{"compound": "the product complex of the gas-phase abstraction Ir(EtCp)(CO)2 + O → Ir(cyclo[C(CHCH3)CHCHCHCH])(CO)2 + OH", "system": "triplet", "method": "PW6B95-D3(BJ)//ωB97X-D3(BJ)", "remark": "not checked against measurements", "enthalpy at 298 K relative to the separated reactants [kJ/mol]": -122.8}